| Compound | Symmetry | Case | expt. | Functional | Theoretical E$_{g}$ [eV] |
|---|---|---|---|---|---|
| Ag$_{2}$TiTeO$_{6}$ | R3 | - | - | DFT-HSE06 | 2.6 |
| LaSc$_{3}$Te$_{6}$ | P2$_{1}$/m | - | - | DFT-HSE06 | 0.5 |
| RuSeS | P213 | - | - | HSE06+D3 | 1.6 |
| alpha-MnMoO4 | C2/m | - | - | DFT-HSE06 | 3.3 |
| cassiterite (SnO$_{2}$) | - | start: r²SCAN | band gap 3.6 eV (rutile, direct, low temperature) | GW (G0W0 from r2SCAN) | 3.4 |
| SrO$_{2}$ | Pnma | - | - | r2SCAN+rVV10 | 3.0 |
| Pb$_{6}$GeO$_{8}$ | F$\bar{4}$3m | - | - | DFT-HSE06 | 3.2 |
| pyrochlore Yb$_{2}$V$_{2}$O$_{7}$ | - | - | - | DFT-HSE06 | 2.0 |